Simulation summary

1. Mn7Pd9(101) (No. 139), outermost layer 2 Mn, subsurface 2 Pd: DFT (r2SCAN) vacuum work function 4.1 eV
2. Ba2BiZrO6(100) (No. 2), outermost layer a half-occupied layer of Bi, subsurface O: DFT (r2SCAN) vacuum work function 3.0 eV
3. CuSn2Sb3(110) (No. 9), outermost layer Cu, subsurface Sb: r2SCAN+rVV10 vacuum work function 4.5 eV
4. La3YAl8 (P3m1), (10-10) surface, ending in La2Al over 2 Al: DFT (r2SCAN) vacuum work function 2.8 eV
5. SrCa19(001) (No. 123), outermost layer 2 Ca, subsurface SrCa: DFT (r2SCAN) vacuum work function 2.8 eV
6. ScZr5N4(20-1) (No. 12), outermost layer Zr, subsurface 2 N, Zr and Sc: DFT (r2SCAN) vacuum work function 3.8 eV
7. Zr2WSi2 (P4/mbm), (110) surface, ending in half a plane of Si over Zr2Si2: DFT (r2SCAN) vacuum work function 4.7 eV
8. Mo2Si(110) (No. 140), outermost layer Mo, subsurface 2 Si: DFT (r2SCAN) vacuum work function 4.1 eV
9. ScHf3N4(100) (No. 221), outermost layer ScHfN2, subsurface Hf2N2: DFT (r2SCAN) vacuum work function 1.8 eV
10. CuHgInTe3(100) (No. 8), outermost layer CuTe, subsurface Te: r2SCAN+rVV10 vacuum work function 5.2 eV
11. Ti6Co16Si7 (Fm-3m), (111) surface, ending in 3 Co over 3 Ti, 3 Co and Co: DFT (r2SCAN) vacuum work function 4.1 eV
12. V3Zn2(103) (No. 139), outermost layer V, subsurface Zn, V and Zn: DFT (r2SCAN) vacuum work function 4.1 eV
13. VCoSi(210) (No. 62), outermost layer Si, subsurface V: DFT (r2SCAN) vacuum work function 4.8 eV
14. CuAuAl4(100) (No. 123), outermost layer AuAl2, subsurface CuAl2: DFT (r2SCAN) vacuum work function 4.7 eV
15. ThCr2Si2-type BaCo2As2 (I4/mmm), (101) surface, ending in As over Co: DFT (r2SCAN) vacuum work function 4.1 eV
16. SrIr4B4(110) (No. 86), outermost layer a half-occupied layer of Sr, subsurface B: DFT (r2SCAN) vacuum work function 2.6 eV
17. TiCuGa2(100) (No. 123), outermost layer CuGa, subsurface TiGa: DFT (r2SCAN) vacuum work function 4.3 eV
18. Ag3SnSe2S2(001) (No. 5), outermost layer Se, subsurface Ag: r2SCAN+rVV10 vacuum work function 6.1 eV
19. GdCuGe (P63/mmc), (0001) surface, ending in half a plane of Gd over CuGe: DFT (r2SCAN) vacuum work function 2.5 eV
20. Hf3NbO(110) (No. 221), outermost layer 2 Hf, subsurface HfNbO: DFT (r2SCAN) vacuum work function 3.4 eV
21. YIrGe2(001) (No. 71), outermost layer a half-occupied layer of Y, subsurface 2 Ge: DFT (r2SCAN) vacuum work function 2.7 eV
22. Y3Zn3Al2(100) (No. 63), outermost layer Y3Zn3Al2, subsurface Y3Zn3Al2: DFT (r2SCAN) vacuum work function 3.7 eV
23. In6Bi (R-3), (10-11) surface, ending in In over In and In: DFT (r2SCAN) vacuum work function 3.9 eV
24. Ca2ZnSi3 (Fmmm), (001) surface, ending in ZnSi over 2 Si: DFT (r2SCAN) vacuum work function 4.3 eV
25. Ti2NbSi6(110) (No. 21), outermost layer a half-occupied layer of Ti, subsurface 2 Si: DFT (r2SCAN) vacuum work function 3.9 eV
26. Ge2Te2S(010) (No. 36), outermost layer Te, subsurface Ge: r2SCAN+rVV10 vacuum work function 4.6 eV
27. TbAl2 (Fd-3m), (100) surface, ending in Tb over 2 Al: DFT (r2SCAN) vacuum work function 3.0 eV
28. Ca2NiAl3(10-11) (No. 194), outermost layer a half-occupied layer of Ca, subsurface Ca and 2 Al: DFT (r2SCAN) vacuum work function 2.7 eV
29. Hf3Zr5N8(0001) (No. 166), outermost layer a half-occupied layer of Zr, subsurface 4 N: DFT (r2SCAN) vacuum work function 3.9 eV
30. Ca5Ge3(112) (No. 140), outermost layer Ca, subsurface 2 Ca: DFT (r2SCAN) vacuum work function 2.7 eV
31. MnRhBi3(130) (No. 65), outermost layer Bi, subsurface Mn, Bi and Rh: r2SCAN+rVV10 vacuum work function 3.8 eV
32. HfRuIrGa(111) (No. 216), outermost layer Ga, subsurface Ir: DFT (r2SCAN) vacuum work function 5.2 eV